DFT results

* BaSrMgWO6 (F-43m, No. 216): DFT (r2SCAN) largest longitudinal piezoelectric stress constant 0.50 C/m2, piezoelectric coefficient d_33 maximized over crystal orientation 2.6 pC/N, largest shear component of the piezoelectric strain tensor 4.5 pC/N, abs(d_h) 0.0 pC/N, highest longitudinal piezoelectric coefficient g 11.4 mV m/N, (k_t²)_max 0.4 %
* FeAsP (Pmn21): DFT (r2SCAN) largest longitudinal piezoelectric stress constant 0.22 C/m2, piezoelectric coefficient d_33 maximized over crystal orientation 1.0 pC/N, largest shear component of the piezoelectric strain tensor 1.9 pC/N, abs(d_h) 0.7 pC/N, highest longitudinal piezoelectric coefficient g 3.0 mV m/N, (k_t²)_max 0.1 %
* S (P3221, No. 154): r²SCAN+rVV10 and r²SCAN largest longitudinal piezoelectric stress constant 0.01 C/m2, piezoelectric coefficient d_33 maximized over crystal orientation 0.1 pC/N, largest shear component of the piezoelectric strain tensor 1.2 pC/N, abs(d_h) 0.0 pC/N, highest longitudinal piezoelectric coefficient g 3.4 mV m/N, (k_t²)_max 0.0 %
* CaCoFeF6 (P42nm, No. 102): r²SCAN+U and HSE06 largest longitudinal piezoelectric stress constant 0.08 C/m2, piezoelectric coefficient d_33 maximized over crystal orientation 1.5 pC/N, largest shear component of the piezoelectric strain tensor 3.8 pC/N, abs(d_h) 0.0 pC/N, highest longitudinal piezoelectric coefficient g 23.4 mV m/N, (k_t²)_max 0.1 %
* VP2O7 (P21, No. 4): r²SCAN+U and HSE06 largest longitudinal piezoelectric stress constant 0.43 C/m2, piezoelectric coefficient d_33 maximized over crystal orientation 3.8 pC/N, largest shear component of the piezoelectric strain tensor 8.8 pC/N, abs(d_h) 4.4 pC/N, highest longitudinal piezoelectric coefficient g 49.0 mV m/N, (k_t²)_max 1.5 %
* Fe2Se3S (Pm, No. 6): DFT (r2SCAN) largest longitudinal piezoelectric stress constant 0.11 C/m2, piezoelectric coefficient d_33 maximized over crystal orientation 0.4 pC/N, largest shear component of the piezoelectric strain tensor 0.9 pC/N, abs(d_h) 0.7 pC/N, highest longitudinal piezoelectric coefficient g 2.4 mV m/N, (k_t²)_max 0.0 %
* La2MgO2Se2 (P-4m2, No. 115): DFT (r2SCAN) largest longitudinal piezoelectric stress constant 0.29 C/m2, piezoelectric coefficient d_33 maximized over crystal orientation 4.1 pC/N, largest shear component of the piezoelectric strain tensor 9.5 pC/N, abs(d_h) 0.0 pC/N, highest longitudinal piezoelectric coefficient g 29.2 mV m/N, (k_t²)_max 0.5 %
* weberite-type Y3TaO7 (C2221, No. 20): DFT (r2SCAN) largest longitudinal piezoelectric stress constant 0.14 C/m2, piezoelectric coefficient d_33 maximized over crystal orientation 0.8 pC/N, largest shear component of the piezoelectric strain tensor 3.5 pC/N, abs(d_h) 0.0 pC/N, highest longitudinal piezoelectric coefficient g 4.2 mV m/N, (k_t²)_max 0.0 %
* CdBeTe2 (Pna21): r²SCAN+rVV10 and r²SCAN largest longitudinal piezoelectric stress constant 0.07 C/m2, piezoelectric coefficient d_33 maximized over crystal orientation 1.4 pC/N, largest shear component of the piezoelectric strain tensor 3.1 pC/N, abs(d_h) 0.7 pC/N, highest longitudinal piezoelectric coefficient g 15.9 mV m/N, (k_t²)_max 0.1 %
* Mg3ZnS4 (P-43m): DFT (r2SCAN) largest longitudinal piezoelectric stress constant 0.31 C/m2, piezoelectric coefficient d_33 maximized over crystal orientation 4.6 pC/N, largest shear component of the piezoelectric strain tensor 7.9 pC/N, abs(d_h) 0.0 pC/N, highest longitudinal piezoelectric coefficient g 72.8 mV m/N, (k_t²)_max 1.5 %
* Ca2AlRhO5 (Cmc21, No. 36): DFT (r2SCAN) largest longitudinal piezoelectric stress constant 1.71 C/m2, piezoelectric coefficient d_33 maximized over crystal orientation 17.8 pC/N, largest shear component of the piezoelectric strain tensor 17.4 pC/N, abs(d_h) 12.3 pC/N, highest longitudinal piezoelectric coefficient g 126 mV m/N, (k_t²)_max 17.5 %
* Pb2Se5 (P1): r²SCAN+rVV10 and r²SCAN largest longitudinal piezoelectric stress constant 2.52 C/m2, piezoelectric coefficient d_33 maximized over crystal orientation 47.5 pC/N, largest shear component of the piezoelectric strain tensor 55.1 pC/N, abs(d_h) 54.0 pC/N, highest longitudinal piezoelectric coefficient g 78.8 mV m/N, (k_t²)_max 19.8 %
* PbSnTe2 (R3m): r²SCAN+rVV10 and r²SCAN largest longitudinal piezoelectric stress constant 2.77 C/m2, piezoelectric coefficient d_33 maximized over crystal orientation 80.2 pC/N, largest shear component of the piezoelectric strain tensor 88.1 pC/N, abs(d_h) 60.6 pC/N, highest longitudinal piezoelectric coefficient g 133 mV m/N, (k_t²)_max 33.3 %
* LaAlWO6 (P312, No. 149): DFT (r2SCAN) largest longitudinal piezoelectric stress constant 0.07 C/m2, piezoelectric coefficient d_33 maximized over crystal orientation 3.5 pC/N, largest shear component of the piezoelectric strain tensor 20.8 pC/N, abs(d_h) 0.0 pC/N, highest longitudinal piezoelectric coefficient g 15.2 mV m/N, (k_t²)_max 0.0 %
* HfNiGe (F-43m): DFT (r2SCAN) largest longitudinal piezoelectric stress constant 0.61 C/m2, piezoelectric coefficient d_33 maximized over crystal orientation 3.2 pC/N, largest shear component of the piezoelectric strain tensor 5.5 pC/N, abs(d_h) 0.0 pC/N, highest longitudinal piezoelectric coefficient g 16.0 mV m/N, (k_t²)_max 0.7 %
* ZrGeTe3Se (Cmc21, No. 36): r²SCAN+rVV10 and r²SCAN largest longitudinal piezoelectric stress constant 0.31 C/m2, piezoelectric coefficient d_33 maximized over crystal orientation 9.2 pC/N, largest shear component of the piezoelectric strain tensor 16.8 pC/N, abs(d_h) 10.2 pC/N, highest longitudinal piezoelectric coefficient g 86.9 mV m/N, (k_t²)_max 1.8 %